## zinc-blende GeSi, F-on-Ge substitution (F_{Ge})
G0W0 from r²SCAN + r²SCAN relaxation energies results
remark: not converged with the cell's size; not checked against measurements
(1+/0) donor level above the valence band: 0.33 eV
(0/1-) acceptor level above the valence band: 0.68 eV

## beta-Si3N4 (space group P63/m, no. 176), Si monovacancy (V_{Si}), total magnetic moment 2 μB for q = 0 and 1 μB for q = -1
r2SCAN results
remark: this method missed its lab check
(0/1-) acceptor level above the valence band: 0.64 eV
(0/1-) acceptor level below the conduction band: 4.35 eV

## WO3 (space group P21/c), B on W's site
G0W0 from r²SCAN + r²SCAN relaxation energies results
remark: the host's gap is unsure; the carriers probably lie mostly on the host's atoms; a doubtful quasiparticle; not converged with the cell's size; not checked against measurements
(3+/2+) triple donor level above the valence band: 0.17 eV

## 4H-SiC (space group P63mc, no. 186), B-on-Si substitution (B_{Si}), Wyckoff 2b site, 4-fold coordinated by C, mean neighbour distance 1.89 Å
HSE06 results
remark: may be too deep; the host's gap may be too narrow; not checked against measurements
(0/1-) acceptor level above the valence band: 0.32 eV
(0/1-) acceptor level below the conduction band: 2.82 eV
experiment: SiC (4H, P63mc): defect level above the valence band = 0.35 eV (for B, acceptor, B on Si site), defect level above the valence band = 280 meV (for B, shallow acceptor)

## single-layer h-BN (no substrate) with O_B next to V_N
r²SCAN+rVV10 results
remark: the electrons may not be bound; an unsure charge correction; such values missed their lab check
(1-/2-) double acceptor level above the valence band: 6.05 eV
vacuum-referenced (-1/-2) charge transition level: 0.01 eV

## ferroelectric orthorhombic HfO2, As-on-O substitution (As_{O}), site 4a, local environment Hf: 3, O: 1, mean bond length at the site 2.21 Å
G0W0 from r²SCAN + r²SCAN relaxation energies results
remark: the host's gap may be too narrow; not converged with the cell's size; not checked against measurements
(3+/1+) transition level above the valence band: 2.62 eV

## wurtzite CdSe (space group P63mc, no. 186), Ti interstitial defect (Ti_{i})
HSE06 results
remark: a lower state may be missing; spin-orbit coupling matters here, and is left out; less sure for a partly filled d or f shell; a charge may not be stable; this method missed its lab check
(3+/2+) triple donor level above the valence band: 0.25 eV
(3+/2+) triple donor level below the conduction band: 1.33 eV

## Co on Pt's site in free-standing monolayer 1T-PtSe2
dielectric-dependent range-separated hybrid r²SCAN results
remark: such values missed their lab check
(0/1-) acceptor level above the valence band: 1.14 eV
(0/1-) acceptor level below the conduction band: 1.33 eV
vacuum-referenced (0/-1) charge transition level: -5.30 eV

## extra Cu atom in porous organosilicate glass (SiCOH) with two methyl groups to three Si, most stable site in each amorphous cell, cell-averaged
r²SCAN+rVV10 on r²SCAN geometries results
remark: not checked against measurements; the glass is a bond-switching model; inside a band
(2+/1+) double donor level above the valence band: -0.24 eV

## N substituting for Zr in an isolated β-ZrNCl monolayer
rev-vdW-DF2 results
remark: one charge is never the lowest in HSE06 (negative U); such values missed their lab check
(1+/0) donor level above the valence band: 1.20 eV
(1+/0) donor level below the conduction band: 0.71 eV
vacuum-referenced (+1/0) charge transition level: -5.68 eV
(0/1-) acceptor level above the valence band: 0.69 eV
(0/1-) acceptor level below the conduction band: 1.22 eV
vacuum-referenced (0/-1) charge transition level: -6.19 eV

## Al7BN8 (space group Cm, no. 8), Hf-on-B substitution (Hf_{B}), atomically ordered alloy
r²SCAN with HSE06 band edges + a polaron self-interaction correction results
remark: spin-orbit coupling matters here, and is left out; less sure for a partly filled d or f shell; the host's gap may be too narrow; this method missed its lab check
(1+/0) donor level above the valence band: 4.16 eV
(1+/0) donor level below the conduction band: 0.92 eV

## HfZrO4 (space group Pc, no. 7), Al-H pair (Al_{Hf}–H_{i}), alloy with ordered site occupancies, energetically preferred defect structure taken separately for each charge
HSE06 results
remark: not checked against measurements
(0/2-) transition level above the valence band: 4.41 eV
shift per unit pressure of the (0/-2) defect level measured from the valence band edge, ET − EV: 7 meV/GPa
rate of change with pressure of EC − ET for the (0/-2) level: 4 meV/GPa

## AlSb (space group F-43m, no. 216), Na interstitial defect (Na_{i})
DD-RSH-CAM + a hydrogenic model with r²SCAN's band mass results
remark: a lower state may be missing; spin-orbit coupling matters here, and is left out; this method missed its lab check
(1+/0) donor level above the valence band: 1.76 eV
(1+/0) donor level below the conduction band: 0.03 eV

## F adatom on freestanding monolayer buckled arsenene
r²SCAN+rVV10+SOC results
remark: depends on the cell's size; such values missed their lab check
(1+/0) donor level above the valence band: 0.33 eV
(1+/0) donor level below the conduction band: 1.47 eV
vacuum-referenced (+1/0) charge transition level: -5.22 eV

## α-BeO, Cu interstitial defect (Cu_{i})
r²SCAN with HSE06 band edges results
remark: a lower state may be missing; less sure for a partly filled d or f shell; the carriers may be the host's own; an unsure finite-size correction; a charge may not be stable; the host's gap may be too narrow
(3+/2+) triple donor level above the valence band: 0.73 eV
(3+/2+) triple donor level below the conduction band: 8.84 eV

## Nb on Zr's site in free-standing monolayer 1T-ZrS2
HSE06 results
remark: such values missed their lab check
(1-/2-) double acceptor level above the valence band: 2.33 eV
(1-/2-) double acceptor level below the conduction band: -0.28 eV
vacuum-referenced (-1/-2) charge transition level: -4.78 eV

## zinc-blende GaP (space group F-43m), Ge on P's site, in its lowest form at each charge
HSE06 results
remark: not checked against measurements
(0/1-) acceptor level above the valence band: 0.26 eV
shift per unit pressure of the (0/-1) defect level measured from the valence band edge, ET − EV: -5 meV/GPa
rate of change with pressure of EC − ET for the (0/-1) level: -15 meV/GPa
experiment: GaP (zincblende, F-43m): defect level above the valence band = 0.265 eV (for Ge, acceptor, P site)

## GeSi3 (space group P-4m2, no. 115), Cu-on-Si substitution (Cu_{Si}), chemically ordered alloy, 2g lattice site, coordination shell of 2 Si and 2 Ge with mean radius 2.38 Å
r²SCAN with HSE06 band edges results
remark: less sure for a partly filled d or f shell; this method missed its lab check
(0/1-) acceptor level above the valence band: 0.31 eV
(0/1-) acceptor level below the conduction band: 0.61 eV

## ZnInGaO4 (space group R3m, no. 160), Ta-on-In substitution (Ta_{In})
r²SCAN with HSE06 band edges + a hydrogenic model with r²SCAN's band mass results
remark: spin-orbit coupling matters here, and is left out; less sure for a partly filled d or f shell; the host's gap may be too narrow
(2+/1+) double donor level above the valence band: 2.92 eV
(2+/1+) double donor level below the conduction band: 0.11 eV
(1+/0) donor level above the valence band: 3.00 eV
(1+/0) donor level below the conduction band: 0.03 eV

## diamond cubic Si, H-O pair (H_{i}–O_{i}), total magnetic moment 0 μB for q = +1 and 1 μB for q = 0
HISS results
remark: one charge is never the lowest (negative U); this method missed its lab check
(1+/0) donor level above the valence band: 1.23 eV
(1+/0) donor level below the conduction band: 0.20 eV

## substitutional As on the S site in freestanding 1T-SnS2 monolayer
HSE06 results
remark: one charge is never the lowest in HSE06 (negative U); such values missed their lab check
(1+/0) donor level above the valence band: 1.40 eV
(1+/0) donor level below the conduction band: 1.12 eV
vacuum-referenced (+1/0) charge transition level: -6.04 eV
(0/1-) acceptor level above the valence band: 1.30 eV
(0/1-) acceptor level below the conduction band: 1.22 eV
vacuum-referenced (0/-1) charge transition level: -6.14 eV

## CaF2 (space group Fm-3m), Zr on Ca's site
DD-RSH-CAM results
remark: less sure for a partly filled d or f shell; the host's gap may be too wide
(2+/1+) double donor level above the valence band: 8.89 eV
(2+/1+) double donor level below the conduction band: 4.45 eV
(1+/0) donor level above the valence band: 10.43 eV
(1+/0) donor level below the conduction band: 2.92 eV

## Si2ON2 (space group Cmc21), interstitial Cu
r²SCAN with HSE06 band edges results
remark: a lower state may be missing; less sure for a partly filled d or f shell; the carriers may be the host's own; the host's gap may be too narrow
(1+/1-) transition level above the valence band: 4.68 eV
(1+/1-) transition level below the conduction band: 1.94 eV

## molybdenite (MoS2) (space group P63/mmc, no. 194), As-on-Mo substitution (As_{Mo})
r²SCAN+rVV10 with HSE06 band edges results
remark: this method missed its lab check
(0/1-) acceptor level above the valence band: 0.38 eV
(0/1-) acceptor level below the conduction band: 1.10 eV

## Se adatom on freestanding monolayer 1T-HfSe2
dielectric-dependent range-separated hybrid r²SCAN results
remark: a charge is only barely stable; such values missed their lab check
(2+/0) transition level above the valence band: 0.05 eV
(2+/0) transition level below the conduction band: 2.00 eV
vacuum-referenced (+2/0) charge transition level: -6.44 eV

## CuAu-I GaAlAs2, C-on-Al substitution (C_{Al}), atomically ordered alloy
HSE06 results
remark: a charge may not be stable; this method missed its lab check
(1+/0) donor level above the valence band: 1.38 eV
(1+/0) donor level below the conduction band: 0.47 eV
(0/1-) acceptor level above the valence band: 1.49 eV
(0/1-) acceptor level below the conduction band: 0.35 eV

## cubic Sc2O3 (space group Ia-3), F on O's site next to interstitial H, in its lowest form at each charge
HSE06 results
remark: the pair may not be bound; not checked against measurements
(2+/0) transition level above the valence band: 3.50 eV
shift per unit pressure of the (+2/0) defect level measured from the valence band edge, ET − EV: -1 meV/GPa
rate of change with pressure of EC − ET for the (+2/0) level: 9 meV/GPa

## baddeleyite (ZrO2), Mg-vacancy pair (Mg_{Zr}–V_{O}), lowest-energy structure taken separately for each charge
r2SCAN results
remark: not checked against measurements
(0/1-) acceptor level above the valence band: 3.54 eV
shift per unit pressure of the (0/-1) defect level measured from the valence band edge, ET − EV: 6 meV/GPa
rate of change with pressure of EC − ET for the (0/-1) level: -5 meV/GPa

## H adatom on a freestanding SnO monolayer
dielectric-dependent range-separated hybrid r²SCAN results
remark: one charge is never the lowest in HSE06 (negative U); such values missed their lab check
(1+/0) donor level above the valence band: 3.23 eV
(1+/0) donor level below the conduction band: 2.39 eV
vacuum-referenced (+1/0) charge transition level: -3.82 eV
(0/1-) acceptor level above the valence band: 2.57 eV
(0/1-) acceptor level below the conduction band: 3.05 eV
vacuum-referenced (0/-1) charge transition level: -4.48 eV

## cubic SrTiO3, Hf-on-Sr substitution (Hf_{Sr})
DD-RSH-CAM results
remark: spin-orbit coupling matters here, and is left out; less sure for a partly filled d or f shell
(2+/1+) double donor level above the valence band: 3.87 eV
(2+/1+) double donor level below the conduction band: 0.39 eV

## corundum-type Ga2O3, W-on-Ga substitution (W_{Ga})
HSE06 results
remark: spin-orbit coupling matters here, and is left out; less sure for a partly filled d or f shell; the host's gap may be too narrow
(3+/2+) triple donor level above the valence band: 2.80 eV
(3+/2+) triple donor level below the conduction band: 1.84 eV
(2+/1+) double donor level above the valence band: 3.40 eV
(2+/1+) double donor level below the conduction band: 1.24 eV
(1+/0) donor level above the valence band: 4.20 eV
(1+/0) donor level below the conduction band: 0.44 eV

## quartz (SiO2) (space group P3221, no. 154), C interstitial defect (C_{i})
DD-RSH-CAM results
remark: a lower state may be missing; the carriers may be the host's own; a charge may not be stable; the host's gap may be too wide; this method missed its lab check
(4+/2+) transition level above the valence band: 2.61 eV
(4+/2+) transition level below the conduction band: 8.32 eV